Simulation summary

| compound | space group | case | functional | remark | result | measured |
|---|---|---|---|---|---|---|
| Au6InSn | Cmmm | +0.75% shear strain between [100] and [010] | r2SCAN | - | reflectance R at λ = 589 nm 74.06 %; refractive index at 589 nm 1.691; extinction coefficient κ (λ = 589 nm) 4.340; refractive index at 193 nm 1.185; extinction coefficient κ (λ = 193 nm) 1.764 | - |
| hexagonal Al1 Cu1 Mg3 Pt1 Y3 | P-6 | - | r2SCAN | - | reflectance R at λ = 589 nm 62.12 %; refractive index at 589 nm 2.332; extinction coefficient κ (λ = 589 nm) 3.678; refractive index at 193 nm 1.047; extinction coefficient κ (λ = 193 nm) 1.965 | - |
| monoclinic As5 Ga1 | Cc | P = 6 GPa | rev-vdW-DF2 | - | reflectance R at λ = 589 nm 73.33 %; refractive index at 589 nm 3.021; extinction coefficient κ (λ = 589 nm) 5.398; refractive index at 193 nm 0.923; extinction coefficient κ (λ = 193 nm) 2.316 | - |
| Y4PSe2Te | P2/m | - | mBEEF | - | reflectance R at λ = 589 nm 33.06 %; refractive index at 589 nm 1.339; extinction coefficient κ (λ = 589 nm) 1.591; refractive index at 193 nm 2.059; extinction coefficient κ (λ = 193 nm) 1.872 | - |
| rhombohedral Cd4 O5 Zn1 | R3m | P = 2 GPa | HSE06 | - | reflectance R at λ = 589 nm 15.68 %; refractive index at 589 nm 2.116; extinction coefficient κ (λ = 589 nm) 0.573; refractive index at 193 nm 1.856; extinction coefficient κ (λ = 193 nm) 0.520 | - |
| tetragonal Ag1 Cu2 I4 | P-42m | P = 1 GPa | r2SCAN | - | reflectance R at λ = 589 nm 8.174 %; refractive index at 589 nm 1.790; extinction coefficient κ (λ = 589 nm) 0.115; refractive index at 193 nm 2.472; extinction coefficient κ (λ = 193 nm) 1.142 | - |
| trigonal Au4 Co1 Cu5 | P3m1 | - | r2SCAN | - | reflectance R at λ = 589 nm 68.81 %; extinction coefficient κ (λ = 589 nm) 3.693; extinction coefficient κ (λ = 193 nm) 1.458 | - |
| monoclinic Ba4 I2 Pb1 Se1 | P2/m | -4.5% isotropic strain within the (001) plane | LDA | - | reflectance R at λ = 589 nm 25.21 %; refractive index at 589 nm 2.407; extinction coefficient κ (λ = 589 nm) 1.125; refractive index at 193 nm 1.614; extinction coefficient κ (λ = 193 nm) 1.559 | - |
| Zr2Ta3Cr | R-3m | +2.4% uniaxial strain along [1-100] | WC | - | reflectance R at λ = 589 nm 62.25 %; refractive index at 589 nm 3.901; extinction coefficient κ (λ = 589 nm) 4.162; refractive index at 193 nm 1.256; extinction coefficient κ (λ = 193 nm) 2.647 | - |
| rhombohedral Al1 Cu1 Te2 | R3m | - | GAM | - | reflectance R at λ = 589 nm 30.29 %; refractive index at 589 nm 3.349; extinction coefficient κ (λ = 589 nm) 0.548; refractive index at 193 nm 1.400; extinction coefficient κ (λ = 193 nm) 2.151 | Al1 Cu1 Te2 (chalcopyrite, I-42d): refractive index 3.3 |
| 1T-TiSe2 | P-3m1 | under uniaxial strain of +1.5% in the [1-100] direction, other dimensions fixed | r2SCAN+D3(BJ) | - | reflectance R at λ = 589 nm 39.74 %; refractive index at 589 nm 2.062; extinction coefficient κ (λ = 589 nm) 2.077; refractive index at 193 nm 1.003; extinction coefficient κ (λ = 193 nm) 1.605 | unstrained TiSe2 (P-3m1): refractive index 5.92 |
| tetragonal Ge1 Sn1 Te2 | P4/mmm | - | HLE17 | - | reflectance R at λ = 589 nm 68.63 %; refractive index at 589 nm 3.975; extinction coefficient κ (λ = 589 nm) 5.093; refractive index at 193 nm 1.426; extinction coefficient κ (λ = 193 nm) 0.860 | - |
| tetragonal N1 Ni1 S1 Sc1 | P4/mmm | - | revTPSS | - | reflectance R at λ = 589 nm 40.48 %; refractive index at 589 nm 1.421; extinction coefficient κ (λ = 589 nm) 1.921; refractive index at 193 nm 1.720; extinction coefficient κ (λ = 193 nm) 1.548 | - |
| tetragonal Fe1 Hf2 In1 | P4/mmm | - | OFR2 | - | reflectance R at λ = 589 nm 53.51 %; refractive index at 589 nm 4.261; extinction coefficient κ (λ = 589 nm) 2.997; refractive index at 193 nm 1.175; extinction coefficient κ (λ = 193 nm) 2.501 | - |
| In8N2AsP3Sb2 | C2 | - | r2SCAN | - | reflectance R at λ = 589 nm 37.89 %; refractive index at 589 nm 3.450; extinction coefficient κ (λ = 589 nm) 1.555; refractive index at 193 nm 1.401; extinction coefficient κ (λ = 193 nm) 2.507 | - |
| cubic Bi3 Ga4 P1 | P-43m | constrained to the Ga4AsBi3 lattice | SCAN | - | reflectance R at λ = 589 nm 41.64 %; refractive index at 589 nm 3.675; extinction coefficient κ (λ = 589 nm) 1.826; refractive index at 193 nm 0.817; extinction coefficient κ (λ = 193 nm) 2.161 | - |
| FeNiSe | P-3m1 | - | rSCAN | - | reflectance R at λ = 589 nm 47.58 %; refractive index at 589 nm 2.950; extinction coefficient κ (λ = 589 nm) 2.628; refractive index at 193 nm 1.906; extinction coefficient κ (λ = 193 nm) 1.552 | - |
| tetragonal O8 Ta1 Ti2 Zr1 | P422 | - | r2SCAN | - | reflectance R at λ = 589 nm 17.47 %; refractive index at 589 nm 2.433; extinction coefficient κ (λ = 589 nm) 0.074; refractive index at 193 nm 2.932; extinction coefficient κ (λ = 193 nm) 1.663 | - |
| Ti2Ru6C | Fm-3m | - | r2SCAN | - | reflectance R at λ = 589 nm 62.52 %; refractive index at 193 nm 1.367 | - |
| Mg2Zr2PdPtIn2 | P-4m2 | - | r2SCAN+rVV10 | - | reflectance R at λ = 589 nm 44.64 %; refractive index at 589 nm 2.643; extinction coefficient κ (λ = 589 nm) 2.413; refractive index at 193 nm 1.560; extinction coefficient κ (λ = 193 nm) 2.249 | - |
| SrO4 | P2/m | - | r2SCAN+D3(BJ) | - | reflectance R at λ = 589 nm 1.148 %; refractive index at 589 nm 0.809; extinction coefficient κ (λ = 589 nm) 0.031; refractive index at 193 nm 1.971; extinction coefficient κ (λ = 193 nm) 0.313 | - |
| rhombohedral F6 Pd1 Zr1 | R-3 | P = 1.5 GPa | r2SCAN | - | reflectance R at λ = 589 nm 3.555 %; refractive index at 589 nm 1.465; extinction coefficient κ (λ = 589 nm) 0.009; refractive index at 193 nm 1.395; extinction coefficient κ (λ = 193 nm) 0.208 | - |
| orthorhombic Mo1 N2 Ti1 Zr2 | Amm2 | - | PBEsol | - | reflectance R at λ = 589 nm 53.33 %; refractive index at 589 nm 3.329; extinction coefficient κ (λ = 589 nm) 3.129; refractive index at 193 nm 1.746; extinction coefficient κ (λ = 193 nm) 2.242 | - |
| tetragonal Al4 As1 N2 Sb1 | P-4m2 | constrained to the Ga4N2AsSb lattice | PBEsol | doubtful | reflectance R at λ = 589 nm 17.58 %; refractive index at 589 nm 1.937 | - |